Q: What does r2SCAN+rVV10 give for GaMe3 adsorbed on bare Ru(0001) (adsorbed as the whole molecule, 0.99 per square nanometre) (remark: at best metastable, as a reacted form is lower in r2SCAN+rVV10)?
A: The sum of the net atomic Bader charges over the adsorbate is -0.11 e and the Δφ upon adsorption is -0.90 eV.

Task: estimate the rev-vdW-DF2 result for adsorbed MoOCl4 on Mo(110) with preadsorbed O at 10.7 atoms/nm² (surface cell area 1.12 nm²) (remark: the layer rearranges into a higher form than its reference, and a lower one may exist; a pose with a barely broken bond is lower; an adsorbed state may be short-lived; it may split as it lands; the layer has a lower arrangement that the search missed).
Answer: Bader net charge Q_ads -1.35 e, work function shift upon adsorption 0.29 eV and highest harmonic wavenumber of the adsorbate 608 cm⁻¹

Task: estimate the rev-vdW-DF2 result for adsorbed HCOO on Rh(111) with preadsorbed Cl at 6.0 atoms/nm² (surface cell area 1.01 nm²).
Answer: Bader net charge Q_ads -0.49 e, work function shift upon adsorption -0.10 eV and highest harmonic wavenumber of the adsorbate 2952 cm⁻¹

Task: estimate the r2SCAN+rVV10 result for TiI4 adsorbed on amorphous SiO2 with 4.1 OH per nm² (coverage 0.69 per nm², intact) (remark: one small patch, and a learned potential made the glass; the surface is metastable, as it has a lower form).
Answer: sum of the net atomic Bader charges over the adsorbate -0.02 e and adsorbate-induced shift of the vacuum level 0.74 eV